Computed values

| crystal | system | functional | remark | electric quadrupole interaction constant C_Q(⁶⁷Zn) [MHz] | η (EFG) |
|---|---|---|---|---|---|
| amorphous InGaZnO4 (cooled at 3 K/ps) | Zn atom (neighbours O at 1.82, 1.91 and 1.98 Å; nearest metal Ga at 2.78 Å; 2.32 Å from the defect) at an O vacancy (charge +2; the missing O was bonded to 1 In, 1 Ga and 1 Zn; nearest metals Ga at 2.2 Å, In at 2.3 Å, Zn at 2.3 Å, Zn at 2.7 Å and Zn at 3.2 Å) | HSE06 on r2SCAN geometries | such values missed their lab check; a learned potential made the glass | 51.1 | 0.67 |